α-cristobalite SiO2(101) with 4.9 single silanols per nm², band of the bend of OH bonded to Hf and Si (one mode per cell) at the reacting site after the step Ge-O-H* + HfCl4 → Ge-O-HfCl3* + HCl (earlier: GeCl4 binds at O-H and loses Cl as HCl, then H2O replaces the grafted group's Cl with OH, releasing HCl (three times)), 1.6 nm² cell
functional: r2SCAN+rVV10
remark: such values missed their lab check in r2SCAN+rVV10; the product may have lower forms
harmonic vibrational frequency: 1227 cm⁻¹
harmonic freq. (deuterated, H → D): 926 cm⁻¹